Computed values

* slab model of the orthorhombic Pca21 HfO2 (100) surface (free-standing, 6 cation layers), polar axis c, with 2 HF taken up on each face per 25 Å² cell: r²SCAN+rVV10 (remark: not checked against measurements) mean bond length of OH bound to 2 cations (at the surface) 2.11 Å, mean Bader charge of OH bound to 2 cations (at the surface) -0.63 e